Within DFT (LDA), wurtzite AlN with 8.33% Ca and 8.33% Si on the cation sublattice ((0001) film, 0% biaxial strain, Al40Ca4Si4N48 SQS cell, homogeneous polarization switching via the h-BN-like structure) (remark: the same calculation in r2SCAN+rVV10 missed its lab check; real films switch at far lower fields) is found to have a forward intrinsic coercive field (maximum-slope estimate from the switching path) of 39.0 MV/cm and an intrinsic coercive field for backward switching, from the steepest slope of the energy path of 39.4 MV/cm.